Simulation summary

crystal  space group  case  method  remark  highest Γ-point phonon frequency [cm⁻¹]  measured
Mg2AgGaTe4 (magnesium silver gallium telluride)  I-42m  ε_[001] = +4.5%, uniaxial  DFT-HSE06  without LO-TO splitting  261  -
rocksalt ZrN  Fm-3m  sheared by +2.25% between the [001] and [110] axes  MACE-MPA-0 (machine-learned potential)  without LO-TO splitting  414  -
SrCu intermetallic  R-3m  ε_[0001] = -3%, uniaxial  optB88-vdW  without LO-TO splitting  174  -
PtCu5  P-62m  -  EAM (force field)  without LO-TO splitting  277  -
SnAs2Se2Te2  R3m  -  r2SCAN+rVV10  without LO-TO splitting  198  -
ZnGa2SeS3  Cm  -  DFT-r2SCAN  without LO-TO splitting  352  -
Rb2SrMgBi2 intermetallic  P-4m2  -  AM05  without LO-TO splitting  175  -
TeS2  C2  -  r2SCAN+D3(BJ)  doubtful: it relaxed to a cell whose proportions differ from the given one's by over 8%; without LO-TO splitting  417  -
YPd6Ga  P4/mmm  -  MACE-MPA-0 (machine-learned potential)  without LO-TO splitting  185  -
RbAu2PSe4  I222  -  HISS+SOC  without LO-TO splitting  459  -
Na2LiAlI4  I4/mmm  -  DFT-PBEsol  without LO-TO splitting  208  -
rutile SnO2  P42/mnm  sheared by +1.2% between the [001] and [110] axes  rigid-ion Morse (force field)  without LO-TO splitting  858  unstrained SnO2 (rutile, P42/mnm): highest zone-centre phonon 776 cm⁻¹ (single crystal, B2g, Raman)
TaN  P-62m  -1.6% biaxial strain in the (0001) plane  DFT-PBEsol  without LO-TO splitting  742  -
Ce2N2Se  P-3m1  -1% biaxial strain in the (0001) plane  DFT-PBEsol  without LO-TO splitting  453  -
MgY3O (magnesium yttrium oxide)  Pm-3m  in the MgSc3O lattice  DFT (LDA)  without LO-TO splitting  606  -
Ta2NbV3Mn6 intermetallic  Cmmm  +3% biaxial strain in (010), no Poisson relaxation  PET-OMat-S (machine-learned potential)  without LO-TO splitting  300  -
Sc3Zn2Ga intermetallic  P-3m1  -  DFT-PBEsol  without LO-TO splitting  239  -
In2N (indium nitride)  I41/amd  in the Sc2N lattice  DFT-r2SCAN  without LO-TO splitting  468  -
KAlSi (potassium aluminum silicide)  P-6m2  -  DFT-r2SCAN  without LO-TO splitting  450  -
CsAgCaH4  I4mm  -  DFT-PBEsol  without LO-TO splitting  1510  -
Zn6SnO8 (zinc tin oxide)  Fm-3m  -  rigid-ion Morse (force field)  without LO-TO splitting  832  -
Mg2SnGeN4  I-4  -  B3LYP  without LO-TO splitting  698  -
NiTi  P21/m  -  MEAM (force field)  doubtful: it relaxed to a cell whose proportions differ from the given one's by over 8%; without LO-TO splitting  309  -
AgCuHgGeSe4  I-4  -0.5% biaxial strain in the (100) plane  DFT-PBEsol  without LO-TO splitting  257  -
TiPtCu4 intermetallic  F-43m  sheared by +4.5% between the [110] and [001] axes  PET-OMat-S (machine-learned potential)  without LO-TO splitting  379  -
YZrIr2Al  I-4m2  -  DFT-HSE06  without LO-TO splitting  342  -
Heusler TiCo2Al  -  (001) in-plane biaxial strain of +2.4%  SevenNet-0 (machine-learned potential)  without LO-TO splitting  243  -
PtSe (platinum selenide)  R3m  (0001) in-plane biaxial strain of +2%  PET-OMAD-S (machine-learned potential)  without LO-TO splitting  215  -
Cu2MgSiTe4  I-42m  -  PET-OMat-S (machine-learned potential)  without LO-TO splitting  347  -
KPtO6I  P312  (11-20) in-plane biaxial strain of +1.5%  DFT-PBEsol  without LO-TO splitting  642  -
V3Cr2W7 intermetallic  Immm  (100) in-plane biaxial strain of +1.2%  DFT-PBEsol  without LO-TO splitting  312  -
TiAu5 intermetallic  Cmmm  at 20 GPa  EAM (force field)  without LO-TO splitting  242  -